Task: estimate the RPBE//r²SCAN+rVV10 result for the etch step (*O)2SiF2 + HF(g) + HF(g) → (*O)SiF3 + *OH + HF(g) (HF breaking the Si-O back bond, with a second HF as the proton's relay) on (0001) face of alpha-quartz SiO₂ bearing 9.7 fluorine atoms per square nanometer (simulation cell of 1.44 nm²) (remark: r2SCAN+rVV10 missed its lab check on barriers).
Answer: activation barrier (from the adsorbed state) 1.36 eV, transition-state energy (relative to the separated reactants) 1.25 eV and reverse barrier (from the adsorbed products) 0.97 eV

Task: estimate the r²SCAN+rVV10 result for the reaction Ru(chd)(CO)3 → Ru(CO)3* + chd* (Ru(chd)(CO)3 = tricarbonyl(1,3-cyclohexadiene)ruthenium) on bare molybdenum(110) (A = 1.12 nm² per cell) (remark: this method missed its lab check on barriers; from a constrained structure, not a true saddle).
Answer: activation barrier (from the adsorbed state) 0.94 eV and transition-state energy (relative to the separated reactants) -4.68 eV

Task: estimate the rev-vdW-DF2//r²SCAN+rVV10 result for the reaction H* + Br* → HBr(g) (recombinative desorption) at the two atoms of one dimer (Si-H and Ge-Br) on otherwise clean Si(001)-2×1 (2.36 nm² cell) (remark: r2SCAN+rVV10 missed its lab check on barriers; a lower path may exist; no saddle was found).
Answer: activation barrier 2.21 eV

Q: What does r²SCAN+rVV10 give for the etch step (*Si)3SiH + H2O(g) → (*Si)3Si(OH) + H2(g) (H2O replacing H) on Si(111), with one H on each top Si atom (1.15 nm² cell) (remark: this method missed its lab check on barriers)?
A: The activation barrier (from the adsorbed state) is 1.49 eV, the transition-state energy (relative to the separated reactants) is 1.39 eV, the reverse barrier (from the adsorbed products) is 2.03 eV and the overall barrier (largest rise from any state to a later one, desorption included) is 1.49 eV.

Task: estimate the HSE06-D3(BJ)//r²SCAN+rVV10 result for the reaction SiH3(g) + H* → SiH4(g) (abstraction by a radical) at a surface C atom on SiC (4H polytype, (0001̄) face, H-covered) (in-plane supercell area of 0.98 nm²) (remark: r2SCAN+rVV10 missed its lab check on barriers).
Answer: activation barrier (from the adsorbed state) 0.57 eV, transition-state energy (relative to the separated reactants) 0.31 eV, reverse barrier (from the adsorbed products) 0.07 eV and overall barrier (largest rise from any state to a later one, desorption included) 0.74 eV

Task: estimate the optB88-vdW//r²SCAN+rVV10 result for the reaction RuCpEt(CO)2 → Ru(C5H5)Et(CO)* + CO (RuCpEt(CO)2 = dicarbonyl(cyclopentadienyl)(ethyl)ruthenium) on amorphous Si₃N₄ with 4.3 NH₂ and 4.3 NH per 100 Å² of surface (A = 1.16 nm² per cell) (remark: r2SCAN+rVV10 missed its lab check on barriers; an approximate top, which may be no true saddle; its edge-sharing tetrahedra may be unusually reactive; one patch of a glass that a learned potential made; the slab has a lower form).
Answer: activation barrier (from the adsorbed state) 2.11 eV and transition-state energy (relative to the separated reactants) 1.18 eV

Q: What does optB88-vdW//r²SCAN+rVV10 give for the reaction triazole → C2H3N3* (with its ring open; triazole = 1,2,4-triazole) on clean TiN(100) (A = 1.16 nm² per cell) (remark: r2SCAN+rVV10 missed its lab check on barriers)?
A: The activation barrier (from the adsorbed state) is 1.14 eV and the transition-state energy (relative to the separated reactants) is 0.04 eV.

Task: estimate the HSE06-D3(BJ)//r²SCAN+rVV10 result for the reaction C6H15OSi* + H* → C6H16OSi at a full inhibitor layer of butyl(dimethylamino)dimethylsilane (bound by SiMe2(nBu)(NMe2) + H* → SiC6H15* + C2H7N; 2.7 per nm²) on amorphous Al₂O₃ surface bearing 7.2 OH groups per nm² (A = 1.11 nm² per cell) (remark: r2SCAN+rVV10 missed its lab check on layers' densities and losses; one patch of a glass that a learned potential made; the slab has a lower form).
Answer: activation barrier 0.47 eV, reaction energy (to the adsorbed products) 0.33 eV, reaction energy (to the separated products) 1.66 eV and desorption energy of the gaseous product 1.33 eV

Task: estimate the rev-vdW-DF2//r²SCAN+rVV10 result for the reaction SiH4(g) → SiH3* + H* (dissociative adsorption) at the two atoms of one dimer (bare Ge and bare Ge) on otherwise Cl-terminated Ge(001)-(2×1) (A = 2.56 nm² per surface cell) (remark: r2SCAN+rVV10 missed its lab check on barriers; the adsorbed state is at another site).
Answer: activation barrier (from the adsorbed state) 0.85 eV and overall barrier (largest rise from any state to a later one) 0.85 eV

Task: estimate the ωB97M-V//r²SCAN+rVV10 result for the reaction AcOH → OAc* + H* (by O-H scission; AcOH = acetic acid) on W native oxide, modeled as a-WO₃ with 4.1 OH/nm² (A = 1.46 nm² per cell) (remark: r2SCAN+rVV10 missed its lab check on barriers; a higher saddle may lie on the way; an unconfirmed saddle; one patch of a glass that a learned potential made).
Answer: activation barrier (from the adsorbed state) 0.89 eV and transition-state energy (relative to the separated reactants) -0.19 eV

Task: estimate the RPBE//r²SCAN+rVV10 result for the reaction O-H* + O-BCl2* → (O)2BCl* + HCl (later ligand exchange; following O-H* + BCl3 → O-BCl2* + HCl; the grafted B is bonded to one O and one OH of the surface) on amorphous InGaZnO₄ with 6.9 OH groups per square nanometer (A = 1.16 nm² per surface cell) (remark: r2SCAN+rVV10 missed its lab check on barriers; a higher saddle may lie on the way; no saddle was found; one patch of a glass that a learned potential made).
Answer: activation barrier (from the start of the path) 0.80 eV